| Crystal | Symmetry | System | Method | Remark | Result |
|---|---|---|---|---|---|
| AlZr2Sc5C6O2 | No. 139 | - | DFT (r2SCAN) | - | formation energy from the elements -1.28 eV atom⁻¹ |
| ScTaO4 | P21/c | - | an optimally tuned hybrid with spin-orbit coupling | - | calculated E_g 4.78 eV |
| Os4GeSi3 | No. 123 | - | DFT (PBEsol) | - | volume per atom 12.9 Å³ per atom |
| CeVO3 (cerium(III) vanadium(III) oxide) | No. 62 | - | harmonic phonons (r2SCAN+U, with PBEsol+U's Born charges) | - | single-axis r.m.s. atomic displacement √⟨u²⟩ of V at T = 298 K (r2SCAN with Hubbard U) 0.057 Å; centroid of the V partial vibrational DOS (r2SCAN+U) 307 cm-1 |
| PtMo2 (111) | No. 63 | - | DFT (r2SCAN) | - | surface energy per unit area 2.31 J/m^2 |
| Ru2O3F | No. 38 | double counting: following, bands: r2scan, kelvin: 600 | r2SCAN+DMFT at 600 K | with mostly assumed scattering | electronic contribution to the thermal conductivity of the paramagnetic phase at 600 K (DMFT) 8.7 W/m·K |
| Al2CuRh | No. 225 | - | DFT (r2SCAN) | - | bandwidth of hyperbolic dispersion 0.00 eV; CIELAB chroma 28; CIE L* 62; CIELAB a* 26; CIE 1976 colour parameter b* -11; minimum principal-axis plasma energy ħω_p,min 7.46 eV |
| Rh8La3Ca | No. 160 | - | DFT (r2SCAN) | - | formation energy from the elements -0.67 eV atom⁻¹ |
| Cs2Te2S | No. 62 | - | r2SCAN+rVV10 | - | density ρ 4.71 g/cm^3; ΔE vs. competing phases 20 meV/atom; E_coh per atom 2.89 eV atom⁻¹ |
| D023 Ag3Mg | - | - | DFT (r2SCAN) | - | magnetic moment 0.00 μB per atom |
| ScBe2SbO6 | No. 148 | - | hybrid DFT (HSE06) | - | calculated minimum direct band gap 5.91 eV |
| monoclinic silicon arsenide | No. 12 | - | r2SCAN+rVV10 | - | G 23 GPa; Young's modulus of elasticity 56 GPa |
| NiMgPr2O6 | No. 11 | - | DFT (r2SCAN) | - | density ρ 6.72 g/cm^3; ΔE vs. competing phases 41 meV/atom |
| HgMg4LiSi | No. 123 | - | r2SCAN, for the best-conducting or the mean polarisation | above a zero of ε1 at 1.32 eV that is too damped to count | lowest plasmon energy for the most conductive or the average polarisation 11.64 eV |
| La3SiN4F | No. 62 | - | r2SCANh, of the electrons alone, at long wavelengths | - | refractive index anisotropy (Δn) 0.082; optical index n 2.459 |
| CdSiO3 (cadmium metasilicate) | No. 15 | - | DFT (r2SCAN) | - | G 38 GPa; Young's modulus of elasticity 100 GPa |